Task: estimate the r2SCAN, with independent particles result for Mg$_2$MnPd$_6$ (Pnma) (gap: HSE06, wavelength: 365, period: 100, width: 30, height: 150).
Answer: film n at 365 nm 1.76 and k$_{film}$(365 nm) 2.55

Task: estimate the r2SCAN, with independent particles result for Re$_2$N (P6$_3$/mmc) (gap: HSE06, wavelength: 365, period: 100, width: 30, height: 110).
Answer: film n at 365 nm 3.91 and k$_{film}$(365 nm) 2.45

Q: What does r2SCAN, with independent particles give for MnIrO4 (I41md) (gap: own, wavelength: 365, period: 100, width: 30, height: 150)?
A: The film n at 365 nm is 2.53 and the k$_{film}$(365 nm) is 1.16.

Task: estimate the r2SCAN+U with the gap of HSE06, with independent particles result for Ni$_{37}$O$_{40}$ (I4/mmm) (gap: HSE06, wavelength: 365, period: 100, width: 30, height: 150).
Answer: film n at 365 nm 2.62 and k$_{film}$(365 nm) 0.41